compound, space group, method, remark, net spin moment [μ_B/atom]
Ba3O7Ti2, #139, r2SCAN+U+rVV10, -, 0.00
Y2NiSi, Amm2, r2SCAN, -, 0.00
Ba5Cs2K2O7, #164, r2SCAN+rVV10, -, 0.00
C6NaNb9S6, #157, r2SCAN, -, 0.00
AgGe23O47, Pm, r2SCAN, the magnetic order is undecided, 0.01
CuNbORbTe3Tl, #14, r2SCAN, -, 0.00
HfO6Zr2, #14, HSE06, -, 0.00
Mo5O2S8, #63, r2SCAN, -, 0.00